Calculated properties

Pd5Bi (Cmmm) / r2SCAN / elastic modulus c11: 196 GPa / elastic modulus c12: 138 GPa / elastic modulus c13: 127 GPa / elastic modulus c22: 184 GPa / elastic modulus c23: 148 GPa / elastic modulus c33: 194 GPa